DFT results

HfInNb$_3$Pd (P1) by PET-OMat-S (machine-learned potential) (remark: doubtful: the cell and its end members may not have kept one structure) => mixing enthalpy with respect to Cmmm Nb$_4$PdIn and Cmmm Hf$_4$PdIn 30.57 meV atom⁻¹